monoclinic zirconia, N-Hf pair (NO–HfZr), charge +2, spin 1/2, on the O site with 3 Zr at a mean 2.09 Å, about C1 symmetry, nucleus: Zr with 7 O at 2.07 to 2.31 Å, 3.15 Å from the atom with the most spin
functional: PBEsol on HSE06 geometries
remark: the isotropic part is numerically unsure by about 3 MHz; the isotropic part lacks core polarization
⁹¹Zr Fermi contact term A_iso: -14.7 MHz

HfZrO4 (HZO) in Pc, Y-F pair (YZr–FO), polar orthorhombic phase, Hf and Zr in alternate (001) planes, charge -1, spin 1/2, on the O site with 1 Hf and 2 Zr at a mean 2.11 Å, about C1 symmetry, nucleus: Zr with 7 O at 2.07 to 2.22 Å, 3.33 Å from the atom with the most spin
functional: DD-PBE0 on HSE06 geometries
remark: hardly checked against measurements for such a metal; this charge is never the stable one; much of the isotropic part may be the PAW potential's error; the isotropic part is numerically unsure by about 3 MHz; the orbital term is left out, and may be large; the isotropic part lacks core polarization
⁹¹Zr Fermi contact term A_iso: 20.2 MHz